{"formula": "trigonal Sr3Al3TaSi2O14", "sg": "P321", "case": "neutral V_Al center, aluminum-rich environment", "xc": "DFT-r2SCAN", "E_f [eV]": 12.83}